hexagonal Y6MnSn2 [P-62m, No. 189]
functional: DFT (r2SCAN)
m(Mn): 4.00 μ_B
m(Sn): 0.05 μ_B

orthorhombic Mn2Pd5Al [Pbam, No. 55]
functional: DFT (r2SCAN)
m(Mn): 4.16 μ_B
m(Al): -0.05 μ_B